Computed values

| formula | space group | method | Hill shear modulus [GPa] | VRH Young's modulus [GPa] | elastic stiffness c11 [GPa] | elastic stiffness c12 [GPa] | elastic stiffness c44 [GPa] | polycrystalline Poisson's ratio ν (Hill average) |
|---|---|---|---|---|---|---|---|---|
| B2 AlIr | #221 | LDA | 101.4 | 269.2 | 343.3 | 219.5 | 141.1 | 0.328 |